transition-state theory on rev-vdW-DF2//r2SCAN+rVV10 predicts that tricarbonyl(trimethylenemethane)ruthenium adsorbed on amorphous Al2O3 with 7.2 F per nm² (1.11 nm² cell) (remark: not checked against measurements; one patch of a glass that a learned potential made; the slab has a lower form) has an Arrhenius activation energy Ea,des for desorption of the intact molecule, T = 250 °C of 0.85 eV, a decadic logarithm of the molecular desorption rate constant in s⁻¹ at 150 °C of 7.6, a decadic logarithm of the molecular desorption rate constant in s⁻¹ at 250 °C of 9.6, a decadic logarithm of the molecular desorption rate constant in s⁻¹ at 350 °C of 10.9 and a decadic logarithm of the molecular desorption rate constant in s⁻¹ at 450 °C of 11.8. rev-vdW-DF2 predicts that the sublimation of 1/2 Mn₂(CO)₁₀(s) to MnC₅O₅(g) (molecular solid crystallizing in C2/c, primitive cell containing 2 formula units) (remark: this method missed its lab check on differences between like compounds) has a vibrational zero-point energy of the vapour relative to the solid of -5.9 kJ/mol. GGA-PBEsol predicts that perovskite CaTiO₃:Ga,F (1 Ga_Ti + 1 F_O per 8 f.u.) (0 K clamped monodomain response, lowest-energy atomic arrangement found, zero-stress geometry in P1, axes apc ≤ bpc ≤ cpc) (remark: the same calculation in r2SCAN+rVV10 missed its lab check; functionals disagree on how polar it is; the cell is polar, so this may be a frozen ferroelectric's response; r2SCAN+rVV10 overestimates undoped CaTiO3's permittivity) has an average static permittivity ⟨εs⟩ of 142, a total (electronic + ionic) dielectric constant along a of 122, a static dielectric tensor component εbb of 166 and a static permittivity εc of 138. HSE gives interstitial hydrogen near the interface between amorphous HfO₂ and the underlying amorphous SiO₂ (depth of 2.5 Å in amorphous SiO₂ from interface 2, 1 O neighbor(s) in charge state +1, 1 Si neighbor(s) in charge state -1) (remark: one site in one model; a metastable level; includes a wider rearrangement of the stack; the H stays a proton, with its electrons on the stack's own atoms; this method missed its lab check; includes rebonding) a vertical charge transition level above the VBM of amorphous HfO₂ (charge 0 → +1) of 0.51 eV, a reorganisation energy released in charge state +1 after vertical charge transition from 0 of 4.44 eV and a configuration coordinate displacement ΔQ for the +1/0 transition of 19.4 amu^½ Å.